DFT results

formula; space group; method; total DOS at the Fermi energy calculated with SOC [per eV per atom]
Yb3BiRu4O14; R-3m; DFT-r2SCAN; 0.78